First-principles data

r²SCAN run on Ti4NbCo3 (Pmmm) finished: reflectance (450 nm) = 56 %, reflectance (550 nm) = 57 %, reflectance (633 nm) = 58 %, reflectance (650 nm) = 58 %